formula, space group, case, functional, result
PdO2F5, P1, "ε_[001] = -1.2%, uniaxial", r2SCAN+D3(BJ), calculated band gap 0.00 eV
Ti6RuGa2, P-62m, -, HSE, formation energy -0.42 eV per atom